DFT results

* (101) surface of α-cristobalite SiO$_{2}$ with 4.9 Q³ silanols per nm², reaction O-TiBr3* + H2O → O-TiBr2(OH)* + HBr (co-reactant's ligand exchange; following O-H* + TiBr4 → O-TiBr3* + HBr; the grafted Ti is bonded to one O of the surface), 1.63 nm² supercell: rev-vdW-DF2//r2SCAN+rVV10 (remark: r2SCAN+rVV10 missed its lab check on barriers) ΔE‡ relative to the adsorbed reactants 0.82 eV, relative energy of the TS (separated reactants = 0) -0.08 eV, E$_{a}$,rev (from adsorbed products) 0.25 eV, overall ΔE‡ including the desorption step (greatest rise from any state to any that follows it) 0.95 eV